Computed values

Crystal; System; Method; Remark; E_c − ε(-1/-2) [eV]; ε(-1/-2) − E_v [eV]
oxygen interstitial (O_i) in amorphous InGaZnO4; at a site where it rests at charge 0 as a peroxide ion, with O bonded to Ga at 2.04 Å, Zn at 2.16 Å, In at 2.27 Å, and O bonded to Ga at 2.06 Å, Ga at 2.15 Å, In at 2.42 Å; HISS; "a learned potential made the glass; not checked against measurements, and a related check on crystals missed; a single hole may be bound too weakly; one site in one model; includes a lasting rearrangement of the glass; a lower form of another sort isn't counted"; 1.93; 1.56